Simulation summary

r2SCAN meta-GGA run on δ1-MoN, Br at the N position (Br_{N}), 3.7% Br-doped finished: density of states within about 0.4 eV of the Fermi level = 0.571 states/eV per atom
DFT (PBEsol) run on Ni8P in I4/mmm (remark: without LO-TO splitting) finished: highest zone-center phonon frequency = 305 cm-1
DFT (PBEsol) run on V2Pt3Zn in P4/mmm, (110)-oriented surface, film 7.7 angstroms in thickness finished: mean distance to the nearest neighbour = 2.597 Å, distance between the film's outermost nuclei = 6.288 Å, shortest distance between two atoms = 2.552 Å
WC run on NiHf in P31m finished: density of states within about 0.4 eV of the Fermi level = 0.910 states/eV per atom